DFT results

According to r²SCAN with HSE06 band edges, amorphous ZrO2 with a CrTi metal gate (remark: a learned potential made the glass; doubtful) has a Schottky barrier to the valence band of 4.13 eV.
At the r²SCAN with HSE06 band edges level, amorphous HfSiO4 with a CoPt metal gate (remark: a learned potential made the glass; doubtful) shows a Schottky barrier to the valence band of 3.88 eV.
At the r²SCAN with hybrid band edges level, amorphous Al0.5Ba0.5O1.07N0.12 on GaN (remark: a learned potential made the glass) shows a valence band offset (VBO, barrier for holes) of -0.297 eV.
According to r²SCAN with HSE06 band edges, Pd on amorphous ZrO2 (remark: a learned potential made the glass; doubtful) has a Schottky barrier to the valence band of 2.94 eV.
According to r²SCAN with HSE06 band edges, amorphous Al2O3 with an IrV metal gate (remark: a learned potential made the glass; doubtful) has a Schottky barrier to the valence band of 4.13 eV.
At the r²SCAN with HSE06 band edges level, Be3Hf on amorphous HfO2 (remark: a learned potential made the glass; doubtful) shows a Schottky barrier to the valence band of 4.15 eV.
At the r²SCAN with HSE06 band edges level, amorphous HfO2 with an Au3Mn metal gate (remark: a learned potential made the glass; doubtful) shows a Schottky barrier to the valence band of 3.24 eV.
According to r²SCAN with hybrid band edges, amorphous Y0.6Al0.4O1.09N0.27 on 4H-SiC (remark: a learned potential made the glass) has a valence band offset (VBO, barrier for holes) of 1.32 eV.
According to r²SCAN with hybrid band edges, amorphous AlNbO4 on GaN (remark: a learned potential made the glass) has a valence band offset (VBO, barrier for holes) of 1.42 eV.
At the r²SCAN with HSE06 band edges level, amorphous ZrO2 with an AuW metal gate (remark: a learned potential made the glass; doubtful) shows a Schottky barrier to the valence band of 3.48 eV.
At the r²SCAN with HSE06 band edges level, amorphous ZrO2 with a Sb metal gate (remark: a learned potential made the glass; doubtful) shows a Schottky barrier to the valence band of 3.33 eV.
At the r²SCAN with hybrid band edges level, amorphous Al0.6Si0.4O1.03N0.44 on 4H-SiC (remark: a learned potential made the glass) shows a valence band offset (VBO, barrier for holes) of 2.00 eV.
At the r²SCAN with hybrid band edges level, amorphous Sc0.5Y0.5O1.09N0.27 on 4H-SiC (remark: a learned potential made the glass) shows a valence band offset (VBO, barrier for holes) of 0.953 eV.
At the r²SCAN with hybrid band edges level, amorphous AlPO4 on GaN (remark: a learned potential made the glass) shows a valence band offset (VBO, barrier for holes) of 1.83 eV.
According to r²SCAN with HSE06 band edges, CaW on amorphous ZrO2 (remark: a learned potential made the glass; doubtful) has a Schottky barrier to the valence band of 4.35 eV.
According to r²SCAN with HSE06 band edges, amorphous ZrO2 with a La3Au metal gate (remark: a learned potential made the glass; doubtful) has a Schottky barrier to the valence band of 4.35 eV.